DFT results

CSSeTa2 (P63mc, No. 186) by r²SCAN+rVV10 => magnetic moment per atom 0.00 Bohr magnetons per atom
As4BaS4Sc7 (Pmmm, No. 47) by r2SCAN => magnetic moment per atom 0.00 Bohr magnetons per atom
Cu2GaAlO4 (C2/c) by HSE06 => magnetic moment per atom 0.00 Bohr magnetons per atom
Br3Ti (Fddd, No. 70) by r²SCAN+rVV10 => magnetic moment per atom 0.00 Bohr magnetons per atom
Co2AlB2 (C2/m) by r2SCAN => magnetic moment per atom 0.00 Bohr magnetons per atom
TaSi2P4 (P63/mmc) by r2SCAN => magnetic moment per atom 0.00 Bohr magnetons per atom
AlGaIn2O6 (P-1, No. 2) by r2SCAN => magnetic moment per atom 0.00 Bohr magnetons per atom
Ta3Co4Be7Si (Fm-3m) by r2SCAN (remark: the magnetic order is undecided) => magnetic moment per atom 0.00 Bohr magnetons per atom
Ca2F6Pb (P-6, No. 174) by r2SCAN => magnetic moment per atom 0.00 Bohr magnetons per atom
marcasite FeTe2 by r2SCAN => magnetic moment per atom 0.00 Bohr magnetons per atom
CaAg7BeAl7Te16 (P2) by HSEsol => magnetic moment per atom 0.00 Bohr magnetons per atom
Bi3SSe3 (P21/m, No. 11) by r²SCAN+rVV10 => magnetic moment per atom 0.00 Bohr magnetons per atom
NaCd26Se26At (F-43m) by HSEsol => magnetic moment per atom 0.00 Bohr magnetons per atom
Bi4Cu4O4S5 (P4/mmm) by r²SCAN+rVV10 => magnetic moment per atom 0.00 Bohr magnetons per atom
N3NaTh2 (P63/mmc, No. 194) by r2SCAN => magnetic moment per atom 0.00 Bohr magnetons per atom
cubic NiP2 (Pa-3, No. 205) by r2SCAN => magnetic moment per atom 0.00 Bohr magnetons per atom